With PBEsol, we obtain for InGaP2 (P3m1) a lowest Γ-point phonon frequency excluding acoustic modes (imaginary reported as negative) of 59.45 cm⁻¹.